At the HSE12s level, AgCa₅Pd₄ (P4/mmm, tetragonal) shows a density of states within about 0.2 eV of the Fermi level of 0.295 states/eV per atom.
At the DFT (r2SCAN) level, a neutral palladium vacancy (11-fold site) in MnPd₅Si (P4/mmm, tetragonal) (28-atom cell) (remark: doubtful: a label or description may not fit the structure that was computed) shows a mean outward shift of the defect site's first shell of neighbours of -0.004 Å.
According to hybrid DFT (HSE06), the (010) surface plane of Ge₅Si (P2₁/m, monoclinic) (8.0 Å film, hydrogen-capped) has a distance between the film's outermost nuclei other than H of 5.965 Å and a shortest distance between two atoms other than H of 2.388 Å.
According to DFT (r2SCAN), a neutral P vacancy (site 1 of 2) in In3N2P (P3m1) (36-atom cell, from the pure elements) has a formation energy of 0.4 eV.